{"compound": "rock-salt PbSe", "space_group": "Fm-3m", "method": "MACE-MPA-0 (machine-learned potential)", "energy of formation [eV per atom]": -0.6, "experimental value": "formation enthalpy -25.1 kcal/mol (298 K, hot-zone calorimetry)"}
{"compound": "(11-20)-oriented AlGaN2 surface", "space_group": "P3m1", "system": "7.9 Å film", "method": "RPBE", "electron affinity [eV]": 3.4}